First-principles data

r2SCAN+rVV10 predicts that amorphous Zr18.1Hf10.8La7.2O54.3N9.6 (remark: a learned potential made the glass) has a harmonic phonon specific heat at 100 K of 0.147 J/(g K), a harmonic phonon specific heat at 150 K of 0.220 J/(g K), a harmonic phonon specific heat at 200 K of 0.276 J/(g K), a harmonic phonon specific heat at 250 K of 0.317 J/(g K), a harmonic phonon specific heat at 300 K of 0.346 J/(g K) and a harmonic phonon specific heat at 400 K of 0.383 J/(g K).